a 6-atom Ru cluster on bare monoclinic WO3(001), lowest form found, unreacted with the surface
functional: r²SCAN+rVV10
remark: this method missed its lab check
binding energy per atom against isolated adatoms (positive if bound): 1.00 eV
energy per atom relative to the bulk metal: 2.07 eV
binding energy per atom against free atoms (positive if bound): 4.60 eV
energy to split into adsorbed clusters of 4 and 2 atoms: 2.26 eV
energy to split into adsorbed clusters of 3 and 3 atoms: 3.43 eV

5-atom Mn cluster on θ-TaN(0001) with a full layer of NH in the sites of the next N, most favorable adsorption geometry found, cluster unreacted with the surface
functional: DFT-PBEsol
remark: the same calculation in r2SCAN+rVV10 missed its lab check; rests on an intact structure that is metastable against reacting with the surface; an idealized termination
binding energy per atom against isolated adatoms (positive if bound): -0.16 eV
energy to detach one atom as an isolated adatom: -0.52 eV
binding energy per atom against free atoms (positive if bound): 2.83 eV
energy to split into adsorbed clusters of 3 and 2 atoms: -1.06 eV

a 2-atom Fe cluster on Cu(100), lowest form found, unreacted with the surface
functional: r²SCAN+rVV10
remark: this method missed its lab check
binding energy per atom against isolated adatoms (positive if bound): 0.31 eV
energy to detach one atom as an isolated adatom: 0.62 eV
energy per atom relative to the bulk metal: 1.40 eV
binding energy per atom against free atoms (positive if bound): 3.48 eV

5-atom Fe nanocluster on bare Si-Co-Si-terminated CoSi<sub>2</sub>(111), most favorable adsorption geometry found, cluster unreacted with the surface
functional: RPBE
remark: the same calculation in r2SCAN+rVV10 missed its lab check; the flat form isn't level
binding energy per atom against isolated adatoms (positive if bound): -0.70 eV
energy to detach one atom as an isolated adatom: -1.45 eV
energy per atom relative to the bulk metal: 0.15 eV
binding energy per atom against free atoms (positive if bound): 4.12 eV
energy to split into adsorbed clusters of 3 and 2 atoms: -0.28 eV

Ru_2 cluster on Si(100)-(2×1) with H on both dimer atoms, one apiece, putative global minimum, including any reaction with the surface
functional: rev-vdW-DF2
remark: the same calculation in r2SCAN+rVV10 missed its lab check; an atom lies within the surface; the lowest form lies wholly beneath the top layer; it reacts with the surface, and a lower structure may well be missing
binding energy per atom against isolated adatoms (positive if bound): 0.42 eV
energy per atom relative to the bulk metal: 1.53 eV

6-atom Pd cluster on bare β-Si<sub>3</sub>N<sub>4</sub>(0001), most favorable adsorption geometry found, cluster unreacted with the surface
functional: r²SCAN+rVV10
remark: this method missed its lab check; a larger cell may hold a lower, longer shape; the surface is metastable, as it has a lower form; the flat form isn't level
binding energy per atom against isolated adatoms (positive if bound): -0.06 eV
energy to detach one atom as an isolated adatom: -0.01 eV
binding energy per atom against free atoms (positive if bound): 4.28 eV
energy to split into adsorbed clusters of 4 and 2 atoms: -0.32 eV
energy to split into adsorbed clusters of 3 and 3 atoms: -0.84 eV

Ni_4 cluster on α-cristobalite SiO<sub>2</sub>(101) (2.4 OSiMe3/nm², 2.4 OH/nm²), most favorable adsorption geometry found, cluster unreacted with the surface
functional: rev-vdW-DF2
remark: the same calculation in r2SCAN+rVV10 missed its lab check; may include a change of the surface itself; an atom lies within the surface; rests on an intact structure that is metastable against reacting with the surface
binding energy per atom against isolated adatoms (positive if bound): 0.86 eV
energy to detach one atom as an isolated adatom: 1.39 eV
energy per atom relative to the bulk metal: 2.24 eV
energy to split into adsorbed clusters of 2 and 2 atoms: 2.79 eV

cluster of 3 Au atoms on the bare RuO<sub>2</sub>(110) surface, most favorable adsorption geometry found, cluster unreacted with the surface
functional: DFT-PBEsol
remark: the same calculation in r2SCAN+rVV10 missed its lab check; the slab's magnetism may be an artefact
binding energy per atom against isolated adatoms (positive if bound): 0.89 eV
energy to detach one atom as an isolated adatom: 1.01 eV
energy per atom relative to the bulk metal: 0.96 eV
binding energy per atom against free atoms (positive if bound): 2.78 eV

a 2-atom Nb cluster on Mo(110), lowest form found, unreacted with the surface
functional: r²SCAN+rVV10
remark: this method missed its lab check
binding energy per atom against isolated adatoms (positive if bound): 0.26 eV
energy to detach one atom as an isolated adatom: 0.53 eV
energy per atom relative to the bulk metal: 0.49 eV
binding energy per atom against free atoms (positive if bound): 6.27 eV

cluster of 5 Mn atoms on the bare GaN(10-10) surface, most favorable adsorption geometry found, cluster unreacted with the surface
functional: rev-vdW-DF2
remark: the same calculation in r2SCAN+rVV10 missed its lab check; the intact adatom is only metastable
binding energy per atom against isolated adatoms (positive if bound): 0.49 eV
energy to detach one atom as an isolated adatom: 0.94 eV

Ir3 cluster adsorbed on the clean (-111) surface of monoclinic ZrO<sub>2</sub>, most favorable adsorption geometry found, cluster unreacted with the surface
functional: rev-vdW-DF2
remark: the same calculation in r2SCAN+rVV10 missed its lab check; rests on an intact structure that is metastable against reacting with the surface
binding energy per atom against isolated adatoms (positive if bound): 1.67 eV
energy to detach one atom as an isolated adatom: 2.76 eV
energy per atom relative to the bulk metal: 2.77 eV
binding energy per atom against free atoms (positive if bound): 4.94 eV

Re_6 on monolayer h-BN, most favorable adsorption geometry found, cluster unreacted with the surface
functional: r²SCAN+rVV10
remark: this method missed its lab check
binding energy per atom against isolated adatoms (positive if bound): 4.10 eV
energy to detach one atom as an isolated adatom: 6.80 eV
energy per atom relative to the bulk metal: 3.64 eV
binding energy per atom against free atoms (positive if bound): 4.32 eV
energy to split into adsorbed clusters of 4 and 2 atoms: 8.33 eV
energy to split into adsorbed clusters of 3 and 3 atoms: 9.55 eV

cluster of 6 Bi atoms on the bare GaAs(110) surface, most favorable adsorption geometry found, cluster unreacted with the surface
functional: HSE06+D3(BJ)//r²SCAN+rVV10
remark: the same calculation in r2SCAN+rVV10 missed its lab check
binding energy per atom against isolated adatoms (positive if bound): 0.88 eV
binding energy per atom against free atoms (positive if bound): 2.90 eV
energy to split into adsorbed clusters of 4 and 2 atoms: 1.15 eV

Au_2/F-TiN(111) (full F layer on the next N sites), most favorable adsorption geometry found, cluster unreacted with the surface
functional: DFT-PBEsol
remark: the same calculation in r2SCAN+rVV10 missed its lab check; the intact adatom is only metastable; a cluster changed between flat and heaped in this method; an idealized termination
binding energy per atom against isolated adatoms (positive if bound): 1.10 eV
energy to detach one atom as an isolated adatom: 2.19 eV

2-atom indium cluster supported on the bare (10-10) surface of wurtzite ZnO, most favorable adsorption geometry found, cluster unreacted with the surface
functional: DFT-PBEsol
remark: the same calculation in r2SCAN+rVV10 missed its lab check
binding energy per atom against isolated adatoms (positive if bound): -0.25 eV
energy to detach one atom as an isolated adatom: -0.51 eV
binding energy per atom against free atoms (positive if bound): 2.20 eV

a 4-atom Sn cluster on 4H-SiC(0001), with one H on each top Si atom, lowest form found, unreacted with the surface
functional: HSE06+D3(BJ)//r²SCAN+rVV10
remark: the same calculation in r2SCAN+rVV10 missed its lab check
binding energy per atom against isolated adatoms (positive if bound): 1.84 eV
binding energy per atom against free atoms (positive if bound): 2.50 eV
energy to split into adsorbed clusters of 2 and 2 atoms: 3.79 eV

a 2-atom Ni cluster on bare TaC(100), lowest form found, unreacted with the surface
functional: r²SCAN+rVV10
remark: this method missed its lab check
binding energy per atom against isolated adatoms (positive if bound): 0.55 eV
energy to detach one atom as an isolated adatom: 1.10 eV
energy per atom relative to the bulk metal: 0.90 eV
binding energy per atom against free atoms (positive if bound): 3.95 eV

cluster of 4 Pd atoms on the bare TiC(100) surface, most favorable adsorption geometry found, cluster unreacted with the surface
functional: DFT-PBEsol
remark: the same calculation in r2SCAN+rVV10 missed its lab check
binding energy per atom against isolated adatoms (positive if bound): 0.43 eV
energy to detach one atom as an isolated adatom: 0.72 eV
energy per atom relative to the bulk metal: 0.43 eV
binding energy per atom against free atoms (positive if bound): 4.01 eV
energy to split into adsorbed clusters of 2 and 2 atoms: 0.77 eV

Zn6/Rh(111), most favorable adsorption geometry found, cluster unreacted with the surface
functional: r²SCAN+rVV10
remark: this method missed its lab check; a larger cell may hold a lower, longer shape; the program warned about an electronic state; the slab's magnetism may be an artefact
binding energy per atom against isolated adatoms (positive if bound): 0.20 eV
energy to detach one atom as an isolated adatom: 0.41 eV
energy per atom relative to the bulk metal: -0.62 eV
binding energy per atom against free atoms (positive if bound): 2.30 eV
energy to split into adsorbed clusters of 4 and 2 atoms: 0.65 eV
energy to split into adsorbed clusters of 3 and 3 atoms: 0.55 eV

a 3-atom Mn cluster on hydroxylated monoclinic HfO2(-111), with 2.3 terminal OH and 2.3 bridging OH per nm², lowest form found, unreacted with the surface
functional: rev-vdW-DF2
remark: the same calculation in r2SCAN+rVV10 missed its lab check
binding energy per atom against isolated adatoms (positive if bound): 0.66 eV
binding energy per atom against free atoms (positive if bound): 1.74 eV

W_6 on single-layer WS<sub>2</sub>, most favorable adsorption geometry found, cluster unreacted with the surface
functional: rev-vdW-DF2
remark: the same calculation in r2SCAN+rVV10 missed its lab check; the intact adatom is only metastable
binding energy per atom against isolated adatoms (positive if bound): 4.00 eV

Nb_4 on single-layer MoSe<sub>2</sub>, most favorable adsorption geometry found, cluster unreacted with the surface
functional: DFT-PBEsol
remark: the same calculation in r2SCAN+rVV10 missed its lab check
binding energy per atom against isolated adatoms (positive if bound): 2.22 eV
energy per atom relative to the bulk metal: 2.80 eV

Pd_2/(2×1)-O/W(110) (θ_O = 0.5 ML, O at 3-fold hollow sites), most favorable adsorption geometry found, cluster unreacted with the surface
functional: DFT-PBEsol
remark: the same calculation in r2SCAN+rVV10 missed its lab check
binding energy per atom against isolated adatoms (positive if bound): 0.08 eV
energy to detach one atom as an isolated adatom: 0.16 eV
energy per atom relative to the bulk metal: 0.16 eV
binding energy per atom against free atoms (positive if bound): 4.28 eV

cluster of 2 Rh atoms on the bare IrO<sub>2</sub>(110) surface, most favorable adsorption geometry found, cluster unreacted with the surface
functional: DFT-PBEsol
remark: the same calculation in r2SCAN+rVV10 missed its lab check; may include a change of the surface itself; the thin slab distorts
binding energy per atom against isolated adatoms (positive if bound): 0.73 eV
energy to detach one atom as an isolated adatom: 1.46 eV
energy per atom relative to the bulk metal: 1.66 eV
binding energy per atom against free atoms (positive if bound): 5.01 eV

a 3-atom Nb cluster on Pt(111), lowest form found, unreacted with the surface
functional: DFT-PBEsol
remark: the same calculation in r2SCAN+rVV10 missed its lab check
binding energy per atom against isolated adatoms (positive if bound): -0.36 eV
energy to detach one atom as an isolated adatom: -0.28 eV
energy per atom relative to the bulk metal: 0.43 eV

Re_6/1T-PtSe<sub>2</sub> (monolayer), most favorable adsorption geometry found, cluster unreacted with the surface
functional: rev-vdW-DF2
remark: the same calculation in r2SCAN+rVV10 missed its lab check; rests on an intact structure that is metastable against reacting with the surface
binding energy per atom against isolated adatoms (positive if bound): 2.87 eV
energy to detach one atom as an isolated adatom: 5.08 eV
energy per atom relative to the bulk metal: 2.71 eV
binding energy per atom against free atoms (positive if bound): 5.38 eV

a 2-atom Fe cluster on bare NiSi(010), in the setting Pnma, whose b is the shortest axis, lowest form found, including any reaction with the surface
functional: RPBE
remark: the same calculation in r2SCAN+rVV10 missed its lab check; may include a change of the surface itself; it reacts with the surface, and a lower structure may well be missing; the thin slab distorts; the surface is metastable, as it has a lower form
binding energy per atom against isolated adatoms (positive if bound): 0.07 eV
energy per atom relative to the bulk metal: -0.03 eV
binding energy per atom against free atoms (positive if bound): 4.30 eV

Mo_6/1T-SnS<sub>2</sub> (monolayer), most favorable adsorption geometry found, cluster unreacted with the surface
functional: r²SCAN+rVV10
remark: this method missed its lab check; rests on an intact structure that is metastable against reacting with the surface
binding energy per atom against isolated adatoms (positive if bound): -0.39 eV

cluster of 6 Zn atoms on the bare ZrN(100) surface, most favorable adsorption geometry found, cluster unreacted with the surface
functional: r²SCAN+rVV10
remark: this method missed its lab check; a larger cell may hold a lower, longer shape; the flat form isn't level
binding energy per atom against isolated adatoms (positive if bound): 0.35 eV
energy per atom relative to the bulk metal: 0.40 eV
binding energy per atom against free atoms (positive if bound): 1.28 eV
energy to split into adsorbed clusters of 4 and 2 atoms: 0.66 eV
energy to split into adsorbed clusters of 3 and 3 atoms: 0.97 eV

Fe5/Ta(110), most favorable adsorption geometry found, cluster unreacted with the surface
functional: r²SCAN+rVV10
remark: this method missed its lab check
binding energy per atom against isolated adatoms (positive if bound): 0.20 eV
energy to detach one atom as an isolated adatom: 0.29 eV
energy per atom relative to the bulk metal: 0.32 eV
binding energy per atom against free atoms (positive if bound): 4.56 eV
energy to split into adsorbed clusters of 3 and 2 atoms: 0.35 eV

3-atom Bi cluster on clean Ge(100), p(2×2) asymmetric-dimer reconstruction, most favorable adsorption geometry found, cluster unreacted with the surface
functional: r²SCAN+rVV10
remark: this method missed its lab check; may include a change of the surface itself
binding energy per atom against isolated adatoms (positive if bound): 0.43 eV
energy to detach one atom as an isolated adatom: -0.01 eV
binding energy per atom against free atoms (positive if bound): 2.78 eV

Bi5/Ir(111), most favorable adsorption geometry found, cluster unreacted with the surface
functional: RPBE
remark: the same calculation in r2SCAN+rVV10 missed its lab check; a larger cell may hold a lower, longer shape
binding energy per atom against isolated adatoms (positive if bound): -0.20 eV
energy to detach one atom as an isolated adatom: -0.36 eV
binding energy per atom against free atoms (positive if bound): 3.44 eV
energy to split into adsorbed clusters of 3 and 2 atoms: -0.57 eV